Ta2W3Mo2 [R-3m] / SCAN / E_f -0.1 eV atom⁻¹
rhombohedral Mg2Sc3GaO8 [R-3m] / SevenNet-0 (machine-learned potential) / E_f -3.0 eV atom⁻¹
monoclinic MgPb2SnS4 [C2/m] / DFT (LDA) (remark: doubtful: it includes the strain energy of another functional's geometry) / E_f -0.8 eV atom⁻¹
monoclinic RuInS4 [P21/c] / DFT-PBEsol / E_f -0.4 eV atom⁻¹
Sc2InGaO6 [R3], R3 order with 33% unlike pairs / TPSS (remark: doubtful: it includes the strain energy of another functional's geometry) / E_f -2.6 eV atom⁻¹
Fe2Si8As3P5 [P1], P1 order with 42% unlike pairs / DFT-r2SCAN / E_f -0.2 eV atom⁻¹
monoclinic Sc4GaSeS2 [P2/m] / r2SCAN+rVV10 / E_f -1.7 eV atom⁻¹
tetragonal LaCoNiAs2 [P4/nmm] / MACE-MPA-0 (machine-learned potential) / E_f -0.8 eV atom⁻¹